Task: estimate the LDA result for antipolar orthorhombic (Pbca) HfO2 with Zr on 50% of the cation sites, with the dopants filling adjacent cation planes in turn, normal to the polar phase's a axis (no applied stress or strain, modeled with a Hf16Zr16O64 cell).
Answer: shortest edge of the pseudocubic cell 4.967 Å, middle edge of the pseudocubic cell 5.016 Å and longest edge of the pseudocubic cell 5.195 Å

Task: estimate the HSE06 result for monoclinic HfO2 (P21/c) alloyed with Sc and Ta at 3.12% and 3.12% of the metal sites, respectively (zero stress, one Hf30ScTaO64 special quasirandom structure (SQS)) (remark: not checked against measurements).
Answer: shortest edge of the pseudocubic cell 5.121 Å, middle edge of the pseudocubic cell 5.168 Å and longest edge of the pseudocubic cell 5.298 Å

Q: What does r²SCAN+rVV10 give for monoclinic (P21/c) ZrO2 (clamped to the polar phase's (001) plane at 0% biaxial strain, in its own lowest orientation) (remark: not checked against measurements)?
A: The shortest edge of the pseudocubic cell is 5.061 Å, the middle edge of the pseudocubic cell is 5.269 Å and the longest edge of the pseudocubic cell is 5.271 Å.

Task: estimate the LDA result for tetragonal (P42/nmc) HfO2 with Gd on 6.25% of the cation sites and compensating vacancies on 1.56% of the O sites (clamped to the polar phase's (001) plane at +3% biaxial strain, in its own lowest orientation, one quasi-random Hf30Gd2O63 cell) (remark: not checked against measurements; the tetragonal cell is distorted, and is tetragonal only on average).
Answer: shortest edge of the pseudocubic cell 5.005 Å, middle edge of the pseudocubic cell 5.145 Å and longest edge of the pseudocubic cell 5.355 Å

Task: estimate the r2SCAN result for tetragonal P42/nmc HfO2 with La substituting 6.25% of the cation sites and charge-compensating vacancies on 1.56% of the O sites (coherent with the (111) plane of the polar phase at -2% biaxial strain, in its own most stable orientation, one SQS supercell (Hf30La2O63)) (remark: not checked against measurements; the tetragonal cell is distorted, and is tetragonal only on average).
Answer: shortest edge of the pseudocubic cell 5.100 Å, middle edge of the pseudocubic cell 5.118 Å and longest edge of the pseudocubic cell 5.174 Å

Task: estimate the LDA result for Al:ZrO2 in the antipolar Pbca phase, 6.25 cation% Al, with compensating V_O on 1.56% of O sites (coherent with the (001) plane of the polar phase at -1% biaxial strain, in its own most stable orientation, one SQS supercell (Zr30Al2O63)) (remark: not checked against measurements).
Answer: shortest edge of the pseudocubic cell 4.950 Å, middle edge of the pseudocubic cell 5.049 Å and longest edge of the pseudocubic cell 5.138 Å

Task: estimate the HSE06 result for ZrO2 in the tetragonal P42/nmc phase with 9.38% cerium substitution on the cation sublattice (zero stress, one Zr29Ce3O64 special quasirandom structure (SQS)) (remark: not checked against measurements).
Answer: shortest edge of the pseudocubic cell 5.106 Å, middle edge of the pseudocubic cell 5.109 Å and longest edge of the pseudocubic cell 5.223 Å

Q: What does PBEsol give for the nonpolar orthorhombic Pbcn polymorph of HfO2 (polar-phase (011) in-plane lattice, ε_∥ = +2%, this phase in its lowest-energy epitaxial orientation) (remark: not checked against measurements)?
A: The shortest edge of the pseudocubic cell is 4.829 Å, the middle edge of the pseudocubic cell is 5.333 Å and the longest edge of the pseudocubic cell is 5.616 Å.

Task: estimate the r²SCAN+rVV10 result for antipolar orthorhombic (Pbca) HfO2 with uncompensated vacancies on 1.56% of the O sites (clamped to the polar phase's (111) plane at 0% biaxial strain, in its own lowest orientation, Hf32O63 cell) (remark: not checked against measurements).
Answer: shortest edge of the pseudocubic cell 5.000 Å, middle edge of the pseudocubic cell 5.038 Å and longest edge of the pseudocubic cell 5.223 Å

Task: estimate the LDA result for In:Hf0.5Zr0.5O2 in the antipolar Pbca phase, 18.8 cation% In, with compensating V_O on 4.69% of O sites (zero stress, one Hf13Zr13In6O61 special quasirandom structure (SQS)) (remark: not checked against measurements).
Answer: shortest edge of the pseudocubic cell 5.013 Å, middle edge of the pseudocubic cell 5.053 Å and longest edge of the pseudocubic cell 5.159 Å

Task: estimate the HSE06 result for t-HfO2 (space group P42/nmc) with 25% Zr placed in adjacent cation planes in turn, the planes perpendicular to c of the polar phase (no applied stress or strain, modeled with a Hf24Zr8O64 cell).
Answer: shortest edge of the pseudocubic cell 5.062 Å, middle edge of the pseudocubic cell 5.062 Å and longest edge of the pseudocubic cell 5.190 Å

Q: What does r2SCAN give for tetragonal P42/nmc HfO2 with Ca substituting 6.25% of the cation sites and charge-compensating vacancies on 3.12% of the O sites (coherent with the (111) plane of the polar phase at 0% biaxial strain, in its own most stable orientation, one SQS supercell (Hf30Ca2O62)) (remark: not checked against measurements; the tetragonal cell is distorted, and is tetragonal only on average)?
A: The shortest edge of the pseudocubic cell is 5.105 Å, the middle edge of the pseudocubic cell is 5.131 Å and the longest edge of the pseudocubic cell is 5.163 Å.

Q: What does PBEsol give for antiferroelectric orthorhombic (Pbca) HfO2 doped with nitrogen at 6.25% of the anion sites and compensated by vacancies at 3.12% of the oxygen sites (no applied stress or strain, modeled with a Hf32O58N4 cell) (remark: not checked against measurements)?
A: The shortest edge of the pseudocubic cell is 5.007 Å, the middle edge of the pseudocubic cell is 5.070 Å and the longest edge of the pseudocubic cell is 5.194 Å.

Q: What does PBEsol give for ZrO2 in the tetragonal P42/nmc phase with 6.25% silicon substitution on the cation sublattice (coherent with the (001) plane of the polar phase at +1% biaxial strain, in its own most stable orientation, one SQS supercell (Zr30Si2O64)) (remark: not checked against measurements; the tetragonal cell is distorted, and is tetragonal only on average)?
A: The shortest edge of the pseudocubic cell is 5.025 Å, the middle edge of the pseudocubic cell is 5.089 Å and the longest edge of the pseudocubic cell is 5.343 Å.

Task: estimate the PBEsol result for baddeleyite-type (P21/c) HfO2 with 3.12% of O sites left empty and no charge compensation of the vacancies (no applied stress or strain, modeled with a Hf32O62 cell) (remark: not checked against measurements).
Answer: shortest edge of the pseudocubic cell 5.091 Å, middle edge of the pseudocubic cell 5.175 Å and longest edge of the pseudocubic cell 5.260 Å

Q: What does LDA give for tetragonal P42/nmc ZrO2 with Sc substituting 6.25% of the cation sites and charge-compensating vacancies on 1.56% of the O sites (coherent with the (111) plane of the polar phase at -3% biaxial strain, in its own most stable orientation, one SQS supercell (Zr30Sc2O63)) (remark: not checked against measurements; the tetragonal cell is distorted, and is tetragonal only on average)?
A: The shortest edge of the pseudocubic cell is 5.016 Å, the middle edge of the pseudocubic cell is 5.020 Å and the longest edge of the pseudocubic cell is 5.105 Å.

Task: estimate the r²SCAN+rVV10 result for non-polar orthorhombic (Pbcn) HfO2 with Ti on 18.8% of the cation sites (stress-free, one quasi-random Hf26Ti6O64 cell) (remark: not checked against measurements).
Answer: shortest edge of the pseudocubic cell 4.840 Å, middle edge of the pseudocubic cell 5.140 Å and longest edge of the pseudocubic cell 5.671 Å

Task: estimate the LDA result for tetragonal (P42/nmc) Hf0.5Zr0.5O2 with Sc on 12.5% of the cation sites and compensating vacancies on 3.12% of the O sites (stress-free, one quasi-random Hf14Zr14Sc4O62 cell) (remark: not checked against measurements).
Answer: shortest edge of the pseudocubic cell 5.010 Å, middle edge of the pseudocubic cell 5.013 Å and longest edge of the pseudocubic cell 5.059 Å

Task: estimate the LDA result for monoclinic (P21/c) HfO2 with Sn on 12.5% of the cation sites (stress-free, one quasi-random Hf28Sn4O64 cell) (remark: not checked against measurements).
Answer: shortest edge of the pseudocubic cell 5.051 Å, middle edge of the pseudocubic cell 5.134 Å and longest edge of the pseudocubic cell 5.227 Å

Task: estimate the r2SCAN result for HfO2 in the tetragonal P42/nmc phase with 12.5% cerium substitution on the cation sublattice (coherent with the (111) plane of the polar phase at -2% biaxial strain, in its own most stable orientation, one SQS supercell (Hf28Ce4O64)) (remark: not checked against measurements; the tetragonal cell is distorted, and is tetragonal only on average).
Answer: shortest edge of the pseudocubic cell 5.147 Å, middle edge of the pseudocubic cell 5.155 Å and longest edge of the pseudocubic cell 5.295 Å

Task: estimate the r²SCAN+rVV10 result for Mo:Hf0.5Zr0.5O2, monoclinic P21/c, with Mo on 12.5% and compensating vacancies on 6.25% of the cation sites (zero stress, one Zr14Hf12Mo4O64 special quasirandom structure (SQS)) (remark: not checked against measurements).
Answer: shortest edge of the pseudocubic cell 5.069 Å, middle edge of the pseudocubic cell 5.180 Å and longest edge of the pseudocubic cell 5.298 Å

Task: estimate the r2SCAN result for antipolar orthorhombic (Pbca) HfO2 with Ni on 6.25% of the cation sites and compensating vacancies on 3.12% of the O sites (stress-free, one quasi-random Hf30Ni2O62 cell) (remark: not checked against measurements).
Answer: shortest edge of the pseudocubic cell 4.998 Å, middle edge of the pseudocubic cell 5.078 Å and longest edge of the pseudocubic cell 5.211 Å

Task: estimate the LDA result for tetragonal P42/nmc ZrO2 with In substituting 6.25% of the cation sites and charge-compensating vacancies on 1.56% of the O sites (coherent with the (001) plane of the polar phase at -2% biaxial strain, in its own most stable orientation, one SQS supercell (Zr30In2O63)) (remark: not checked against measurements).
Answer: shortest edge of the pseudocubic cell 4.924 Å, middle edge of the pseudocubic cell 5.071 Å and longest edge of the pseudocubic cell 5.108 Å

Task: estimate the LDA result for ZrO2:Y (6.25 cat%) in the monoclinic P21/c phase with compensating V_O on 1.56% of sites (coherent with the (001) plane of the polar phase at +2% biaxial strain, in its own most stable orientation, one SQS supercell (Zr30Y2O63)) (remark: not checked against measurements).
Answer: shortest edge of the pseudocubic cell 5.132 Å, middle edge of the pseudocubic cell 5.135 Å and longest edge of the pseudocubic cell 5.325 Å

Q: What does r²SCAN+rVV10 give for antipolar Pbca HfO2 co-doped with 6.25% Y and 3.12% Ti on the cation sublattice and charge-compensated by 1.56% vacancies on the O sublattice (zero stress, one Hf29Y2TiO63 special quasirandom structure (SQS)) (remark: not checked against measurements)?
A: The shortest edge of the pseudocubic cell is 5.019 Å, the middle edge of the pseudocubic cell is 5.052 Å and the longest edge of the pseudocubic cell is 5.229 Å.

Q: What does PBEsol give for monoclinic (P21/c) Hf0.5Zr0.5O2 with Si on 3.12% of the cation sites (stress-free, one quasi-random Zr16Hf15SiO64 cell) (remark: not checked against measurements)?
A: The shortest edge of the pseudocubic cell is 5.101 Å, the middle edge of the pseudocubic cell is 5.165 Å and the longest edge of the pseudocubic cell is 5.303 Å.

Task: estimate the r²SCAN+rVV10 result for tetragonal P42/nmc ZrO2 with Ba substituting 6.25% of the cation sites and charge-compensating vacancies on 3.12% of the O sites (coherent with the (001) plane of the polar phase at 0% biaxial strain, in its own most stable orientation, one SQS supercell (Zr30Ba2O62)) (remark: not checked against measurements; the tetragonal cell is distorted, and is tetragonal only on average).
Answer: shortest edge of the pseudocubic cell 5.056 Å, middle edge of the pseudocubic cell 5.176 Å and longest edge of the pseudocubic cell 5.315 Å

Q: What does r2SCAN give for tetragonal (P42/nmc) HfO2 with C on 3.12% of the cation sites (stress-free, one quasi-random Hf31CO64 cell) (remark: not checked against measurements; the tetragonal cell is distorted, and is tetragonal only on average)?
A: The shortest edge of the pseudocubic cell is 5.058 Å, the middle edge of the pseudocubic cell is 5.090 Å and the longest edge of the pseudocubic cell is 5.214 Å.

Q: What does r²SCAN+rVV10 give for antipolar orthorhombic (Pbca) ZrO2 with Sr on 3.12% of the cation sites and compensating vacancies on 1.56% of the O sites (stress-free, one quasi-random Zr31SrO63 cell) (remark: not checked against measurements)?
A: The shortest edge of the pseudocubic cell is 5.038 Å, the middle edge of the pseudocubic cell is 5.111 Å and the longest edge of the pseudocubic cell is 5.273 Å.

Q: What does LDA give for ZrO2 in the monoclinic P21/c phase with cation-site fractions of 6.25% Gd and 3.12% Ce and a compensating O-site vacancy fraction of 1.56% (zero stress, one Zr29Gd2CeO63 special quasirandom structure (SQS)) (remark: not checked against measurements)?
A: The shortest edge of the pseudocubic cell is 5.116 Å, the middle edge of the pseudocubic cell is 5.202 Å and the longest edge of the pseudocubic cell is 5.257 Å.

Task: estimate the r2SCAN result for Pbca-Hf0.5Zr0.5O2 (antipolar orthorhombic polymorph) (coherent with the (111) plane of the polar phase at -3% biaxial strain, in its own most stable orientation, one SQS supercell (Hf16Zr16O64)) (remark: not checked against measurements).
Answer: shortest edge of the pseudocubic cell 4.978 Å, middle edge of the pseudocubic cell 5.028 Å and longest edge of the pseudocubic cell 5.192 Å

Q: What does PBEsol give for ZrO2 in the monoclinic P21/c phase with cation-site fractions of 12.5% Al and 6.25% Ge and a compensating O-site vacancy fraction of 3.12% (zero stress, one Zr26Al4Ge2O62 special quasirandom structure (SQS)) (remark: not checked against measurements)?
A: The shortest edge of the pseudocubic cell is 5.092 Å, the middle edge of the pseudocubic cell is 5.119 Å and the longest edge of the pseudocubic cell is 5.282 Å.